Within mBEEF, HfNiBi in F-43m, cubic (biaxially strained by +1.5% in the (110) plane) is found to have a volume of 19.7 Å³/atom.